crystal	symmetry	observed	theory	remark	result
monoclinic Ga₃AsS₃	Cm, No. 8	-	HSE06	-	calculated minimum vertical gap between the valence and conduction bands 1.91 eV; calculated band gap with SOC 1.75 eV
tetragonal Li₂AgAuI₄	I4̄2m, No. 121	-	HSE06	-	calculated minimum vertical gap between the valence and conduction bands 2.95 eV; calculated band gap with SOC 2.70 eV; calculated direct band gap with SOC 2.70 eV
tetragonal Rb₄AuBrCl₂	I4/mmm, No. 139	-	HSE06	-	calculated minimum vertical gap between the valence and conduction bands 4.37 eV; calculated band gap with SOC 4.12 eV; calculated direct band gap with SOC 4.12 eV
Rb3Ba2RuO6	C2/m	-	HSE06	-	calculated minimum vertical gap between the valence and conduction bands 2.92 eV
triclinic C₁₈H₁₈N₄O₈S₂Zn	P1̄, No. 2	-	HSE06	-	calculated minimum vertical gap between the valence and conduction bands 3.58 eV; calculated band gap with SOC 3.52 eV
Rb3HIBr	C2/m	-	HSE06	-	calculated minimum vertical gap between the valence and conduction bands 3.95 eV; calculated band gap with SOC 3.51 eV; calculated direct band gap with SOC 3.95 eV
CaY2Si3O10	P-1	-	r2SCAN	-	calculated minimum vertical gap between the valence and conduction bands 5.84 eV
trigonal Cs₂LiCuF₆	P3̄m1, No. 164	-	r2SCAN	-	calculated minimum vertical gap between the valence and conduction bands 2.75 eV
Ba4AgF10	R-3m	-	HSE06	-	calculated minimum vertical gap between the valence and conduction bands 1.98 eV
tetragonal (NH₄)₂CuCl₄·2H₂O	P4₂/mnm, No. 136	-	HSE06	-	calculated minimum vertical gap between the valence and conduction bands 3.43 eV
BaMoO4	P21/m	BaMoO4 (scheelite, I41/a): optical gap = 4.5 eV (powder, ball-milled 5 h at 500 rpm, crystallite size 24 nm, UV-Vis absorption), optical gap = 4.47 eV (powder, ball-milled 30 min at 850 rpm, crystallite size 27 nm, UV-Vis absorption)	HSE06	-	calculated minimum vertical gap between the valence and conduction bands 5.63 eV; calculated band gap with SOC 5.60 eV
monoclinic SbPO₂Cl₆	P2₁/c, No. 14	-	HSE06	-	calculated minimum vertical gap between the valence and conduction bands 3.75 eV; calculated band gap with SOC 3.76 eV; calculated direct band gap with SOC 3.76 eV
tetragonal BaSrS₂	P4/mmm, No. 123	-	HSE06	-	calculated minimum vertical gap between the valence and conduction bands 3.22 eV; calculated band gap with SOC 3.16 eV
trigonal K₃HgMn₂Cl₉	P3̄m1, No. 164	-	HSE06	-	calculated minimum vertical gap between the valence and conduction bands 2.86 eV; calculated band gap with SOC 2.80 eV
TlZnBe3F9	P-6c2	-	r2SCAN	-	calculated minimum vertical gap between the valence and conduction bands 5.74 eV; calculated band gap with SOC 5.37 eV
orthorhombic RbDy₂Cl₇	Pnma, No. 62	-	HSE06	4f levels left out	calculated minimum vertical gap between the valence and conduction bands 5.83 eV